Calculated properties

crystal & system & functional & remark & result \\
\hline
the reaction NiCp2* + H* → Ni(Cp)* + CpH* on Ni/Si-terminated NiSi(111) precovered with 2.6 H per nm² & 1.54 nm² cell & harmonic transition-state theory on rev-vdW-DF2 & this method missed its lab check on clean surfaces' barriers; the layer rearranges into a higher form than its reference, and a lower one may exist; the path may rise further; the barrier may be too low, as DFT didn't follow the whole path; only an estimate, as no saddle converged; may be too fast, as any rise to the separated fragments isn't counted & log10 of the forward rate constant in s⁻¹ (200 °C, per site at unit coverages) 3.5; log10 of the forward rate constant in s⁻¹ (300 °C, per site at unit coverages) 5.1; log10 of the forward rate constant in s⁻¹ (400 °C, per site at unit coverages) 6.3 \\
initially bare ZrN(100), after replacing 7.2 N per nm² by 2 O each & removal of one surface atom as NO(g), 0.84 nm² cell & r2SCAN+rVV10 & not checked against measurements; a rebuilt layer, which a real surface needn't reach; an upper bound & removal energy (at the easiest site found, with any ligands taken from the surface) 10.99 eV \\